Computed values

Q: What does GGA-PBE give for orthorhombic Ta₂O₅ in Cmmm (+2% strain applied along the [010] axis)?
A: The computed E_g is 2.23 eV.
When unstrained Ta2O5 (phase not stated) is measured, the band gap is 4.2 eV (300 K).

Q: What does LDA (VWN) give for sulphotsumoite (Bi₃Te₂S)?
A: The computed E_g is 0.00 eV.

Q: What does GGA-PBEsol give for LuRe6Sn6 in P6/mmm?
A: The computed E_g is 0.00 eV.

Task: estimate the GGA-PBEsol result for hexagonal Ge₃Hf₃N₈ in P6̄ (-3% (0001) biaxial strain).
Answer: computed E_g 1.42 eV

Task: estimate the PBE+D3(BJ) result for orthorhombic GaB₂P₃ in Cmc2₁ (+1.2% (100) biaxial strain).
Answer: computed E_g 0.18 eV

Q: What does GW (G0W0@PBE) give for monoclinic ordered Ge₀.₂₅Si₀.₇₅O₂ in C2/m?
A: The computed E_g is 6.94 eV.

Q: What does WC give for rhombohedral CoAg in R3̄m (ferromagnetically ordered)?
A: The computed E_g is 0.00 eV.

Q: What does HSE give for monoclinic TiSiO₄ in P2?
A: The computed E_g is 5.72 eV.

Q: What does r2SCAN0 give for InSe in Pnnm?
A: The computed E_g is 1.71 eV.
When InSe (phase not stated) is measured, the band gap is 1.3 eV (298 K, direct, bulk).

Q: What does PBE+D3(BJ) give for Sn2SSe3 in Pm (+2.4% uniaxial strain along [001]) (remark: doubtful: the k-points may have missed a band edge, or a crossing of bands)?
A: The computed E_g is 0.47 eV.

Q: What does GGA-PBE give for Ruddlesden-Popper Sr₂HfO₄?
A: The computed E_g is 3.65 eV.

Task: estimate the GGA-PBE result for Sr2Nb2O7 in Cmc21.
Answer: computed E_g 2.70 eV
Measurements on it find a band gap of 4.0 eV (layered perovskite).